Computed values

| formula | space group | system | expt. | method | remark | electron affinity [eV] |
|---|---|---|---|---|---|---|
| Li₂CaI₄ | C2/m | (110) surface, slab thickness = 17.3 Å | - | r²SCAN | - | 2.5 |
| CdHg2Te3 | I-4m2 | (100) surface, 9.2 Å film | - | HISS | - | 4.0 |
| HgZn₂Te₃ | P3m1 | (11-20) surface, slab thickness = 8.8 Å | - | LDA | - | 4.0 |
| SrHOI | Pnma | (010) surface, slab thickness = 10.5 Å | - | HSE06 | - | 1.5 |
| BaCdS₂ | Pnma | (001) surface, slab thickness = 13.8 Å | - | HISS | - | 3.4 |
| Ba4N2HBr | R-3m | (11-20) surface, 6.0 Å film | - | PBEsol | - | 1.7 |
| silver sulfide | P2₁2₁2₁ | (001) surface, slab thickness = 7.1 Å | Ag2S (P21/c): electron affinity = 3.66 eV | r²SCAN | - | 4.6 |
| Cs₂FeF₆ | P-3m1 | (11-20) surface, slab thickness = 12.2 Å | - | r²SCAN | - | 5.9 |
| sodium chloride | - | (001) surface, slab thickness = 14.0 Å | NaCl (rock salt, Fm-3m): electron affinity = 0.5 eV (single crystal, from lowering of Na work function at Na colloids in NaCl, photoconductivity versus photoemission threshold) | r²SCAN | - | 1.1 |
| BaSrCdAs₂ | Cmc2₁ | (100) surface, slab thickness = 9.0 Å | - | HSE06 | - | 2.8 |
| Ca₃InN₃ | P6₃/m | (0001) surface, slab thickness = 12.5 Å | - | HSE06 | - | 2.8 |
| beta-lead dioxide | P4₂/mnm | (001) surface, slab thickness = 5.1 Å | - | r²SCAN | - | 6.1 |
| RbHgBr3 | C2/m | (001) surface, 10.2 Å film | - | r²SCAN | - | 3.8 |
| InAl2NAs2 | - | (11-20) film, about 8 Å thick (on the ordered crystal's own axes), with P for the outermost As | - | LDA | - | 4.7 |
| InGa₅TeSe₅ | - | two-dimensional crystal | - | HISS | doubtful | 3.5 |
| Bi2Si2O7 | C2/m | (110) surface, 5.6 Å film | - | r²SCAN | - | 3.5 |